DFT results

Task: estimate the rev-vdW-DF2 result for the band of the O-H stretch of weakly hydrogen-bonded OH bonded to Hf and Si (one mode per cell) at the reacting site after the step In-O-H* + HfCl4 → In-O-HfCl3* + HCl (earlier: InMe3 binds at O-H and loses Me as CH4, then H2O replaces the grafted group's Me with OH, releasing CH4 (twice)) on α-cristobalite SiO2(101) with 4.9 single silanols per nm² (1.6 nm² cell) (remark: the product may have lower forms).
Answer: average length of the bonds undergoing the stretching vibration 1.000 angstrom